BrCsF2 [#58], at a pressure of 6 GPa by PET-MAD-S 1.6+D3(BJ) (machine-learned potential) => cell volume per atom 20.3 Å^3/atom
P3PdZr2 [#115] by r²SCAN+SOC => cell volume per atom 17.3 Å^3/atom
AuPt4 [#87] by EAM (force field) => cell volume per atom 15.4 Å^3/atom
NaCuHgSnSe4 [I-4], -1.2% biaxial strain in the (110) plane by PBEsol => cell volume per atom 26.6 Å^3/atom
BaRbSb [#216] by PET-OMAD-S (machine-learned potential) => cell volume per atom 47.5 Å^3/atom
GaScSiZn [#47] by PBEsol => cell volume per atom 15.7 Å^3/atom
F5Fr2Zn [#123], uniaxially strained by +1% along [110] by r²SCAN+SOC => cell volume per atom 22.7 Å^3/atom
CuMgSrZn [#160] by HSE06 => cell volume per atom 25.1 Å^3/atom